Simulation summary

Compound & System & Theory & Scissile Hf–O bond distance [angstrom] & Mayer bond order for the hafnium–oxygen bond that undergoes cleavage in the reaction & Scissile Ge–H bond distance [angstrom] & Mayer bond order for the germanium–hydrogen bond that undergoes cleavage in the reaction & r(Hf–H) for the bond made in the reaction [angstrom] & Mayer bond index of the Hf-H bond that the reaction creates \\
\hline
the product complex of the gas-phase ligand exchange Hf(CH3O)4 + GeH4 → HfH(CH3O)3 + GeH3OCH3 & singlet & ωB97X-D3(BJ) & 2.27 & 0.31 & 2.54 & 0.10 & 1.91 & 0.84 \\